[r²SCAN+rVV10] orthorhombic Cu₃VTe₂Se₂ (Cmm2, No. 35): volume per atom = 23.1 Å³ per atom
[r²SCAN+rVV10] PbTe2 (I4/mcm), (101) surface: surface energy per unit area = 0.39 J/m2